DFT results

formula & case & theory & remark & C_Q(¹⁷O) [MHz] & electric field gradient asymmetry parameter \\
\hline
InGaZnO$_{4}$ quenched into the amorphous state at 3 K ps⁻¹ & O atom (bonded to 2 Ga and 2 Zn; 2.79 Å from the defect) at an O vacancy holding one H (charge +1; as H on metal; the missing O was bonded to 2 In, 1 Ga and 1 Zn; nearest metals Ga at 1.6 Å, Zn at 2.0 Å, In at 2.2 Å, In at 2.6 Å and Zn at 3.3 Å) & r²SCAN & such values missed their lab check; a learned potential made the glass & 2.72 & 0.62 \\